Compound; System; Theory; Remark; Result
free pair of neutral nickel and lanthanum atoms; lowest state found, impact parameter b = 0, vs. Ecm; scalar-relativistic ωB97M-V; not checked against measurements; "closest-approach distance at 1 eV 1.712 Å; closest-approach distance at 3 eV 1.636 Å; closest-approach distance at 10 eV 1.486 Å; closest-approach distance at 30 eV 1.299 Å; closest-approach distance at 100 eV 1.066 Å; closest-approach distance at 300 eV 0.858 Å"
free pair of neutral arsenic and niobium atoms; lowest state found, impact parameter b = 0, vs. Ecm; scalar-relativistic CCSD(T); not checked against measurements; "closest-approach distance at 1000 eV 0.620 Å; closest-approach distance at 3000 eV 0.4433 Å"
free pair of neutral hydrogen and sodium atoms; lowest state found, impact parameter b = 0, vs. Ecm; scalar-relativistic MP2; not checked against measurements; "closest-approach distance at 1 eV 1.201 Å; closest-approach distance at 3 eV 1.064 Å; closest-approach distance at 10 eV 0.800 Å; closest-approach distance at 30 eV 0.521 Å; closest-approach distance at 100 eV 0.3239 Å; closest-approach distance at 300 eV 0.1962 Å"
an isolated pair of neutral F and Tl atoms; lowest electronic state found, head-on collision, by centre-of-mass energy; scalar-relativistic Hartree-Fock; not checked against measurements; "closest-approach distance at 300 eV 0.741 Å; closest-approach distance at 1000 eV 0.521 Å; closest-approach distance at 3000 eV 0.3529 Å"
free pair of neutral tin and osmium atoms; lowest state found, impact parameter b = 0, vs. Ecm; scalar-relativistic ωB97M-V; "not checked against measurements; lacks spin-orbit coupling, which matters here"; "closest-approach distance at 1 eV 1.972 Å; closest-approach distance at 3 eV 1.899 Å; closest-approach distance at 10 eV 1.743 Å; closest-approach distance at 30 eV 1.527 Å; closest-approach distance at 100 eV 1.247 Å"
free pair of neutral krypton and lanthanum atoms; lowest state found, impact parameter b = 0, vs. Ecm; scalar-relativistic MP2; not checked against measurements; closest-approach distance at 3000 eV 0.4914 Å
an isolated pair of neutral Be and In atoms; lowest electronic state found, head-on collision, by centre-of-mass energy; scalar-relativistic ωB97M-V; not checked against measurements; "closest-approach distance at 1000 eV 0.3658 Å; closest-approach distance at 3000 eV 0.228 Å"
free pair of neutral silver and iodine atoms; lowest state found, impact parameter b = 0, vs. Ecm; scalar-relativistic ωB97M-V; not checked against measurements; "closest-approach distance at 1 eV 1.980 Å; closest-approach distance at 3 eV 1.894 Å; closest-approach distance at 10 eV 1.718 Å; closest-approach distance at 30 eV 1.497 Å; closest-approach distance at 100 eV 1.229 Å; closest-approach distance at 300 eV 0.988 Å"
free pair of neutral gallium and molybdenum atoms; lowest state found, impact parameter b = 0, vs. Ecm; scalar-relativistic LDA; not checked against measurements; "closest-approach distance at 1 eV 1.871 Å; closest-approach distance at 3 eV 1.758 Å; closest-approach distance at 10 eV 1.566 Å; closest-approach distance at 30 eV 1.344 Å; closest-approach distance at 100 eV 1.074 Å; closest-approach distance at 300 eV 0.833 Å"
free pair of neutral arsenic and cesium atoms; lowest state found, impact parameter b = 0, vs. Ecm; scalar-relativistic CCSD(T); not checked against measurements; "closest-approach distance at 1 eV 2.342 Å; closest-approach distance at 3 eV 2.092 Å; closest-approach distance at 10 eV 1.800 Å; closest-approach distance at 30 eV 1.520 Å; closest-approach distance at 100 eV 1.201 Å; closest-approach distance at 300 eV 0.925 Å"
free pair of neutral nitrogen and neon atoms; lowest state found, impact parameter b = 0, vs. Ecm; scalar-relativistic Hartree-Fock; not checked against measurements; "closest-approach distance at 1 eV 1.915 Å; closest-approach distance at 3 eV 1.620 Å; closest-approach distance at 10 eV 1.167 Å; closest-approach distance at 30 eV 0.850 Å; closest-approach distance at 100 eV 0.614 Å; closest-approach distance at 300 eV 0.4366 Å"
free pair of neutral niobium and iodine atoms; lowest state found, impact parameter b = 0, vs. Ecm; scalar-relativistic ωB97M-V; not checked against measurements; "closest-approach distance at 1000 eV 0.708 Å; closest-approach distance at 3000 eV 0.506 Å"
free pair of neutral argon and germanium atoms; lowest state found, impact parameter b = 0, vs. Ecm; scalar-relativistic MP2; not checked against measurements; "closest-approach distance at 1 eV 2.178 Å; closest-approach distance at 3 eV 1.896 Å; closest-approach distance at 10 eV 1.581 Å; closest-approach distance at 30 eV 1.303 Å; closest-approach distance at 100 eV 1.000 Å; closest-approach distance at 300 eV 0.736 Å"
an isolated pair of neutral S and Co atoms; lowest electronic state found, head-on collision, by centre-of-mass energy; scalar-relativistic MP2; "not checked against measurements; less sure, as one determinant describes the pair poorly"; closest-approach distance at 3000 eV 0.3152 Å
an isolated pair of neutral Ne and Nb atoms; lowest electronic state found, head-on collision, by centre-of-mass energy; scalar-relativistic PBE0; not checked against measurements; "closest-approach distance at 1000 eV 0.4704 Å; closest-approach distance at 3000 eV 0.3072 Å"
an isolated pair of neutral Na and Zr atoms; lowest electronic state found, head-on collision, by centre-of-mass energy; scalar-relativistic ωB97M-V; not checked against measurements; "closest-approach distance at 1 eV 2.180 Å; closest-approach distance at 3 eV 1.895 Å; closest-approach distance at 10 eV 1.561 Å; closest-approach distance at 30 eV 1.274 Å; closest-approach distance at 100 eV 0.949 Å; closest-approach distance at 300 eV 0.699 Å"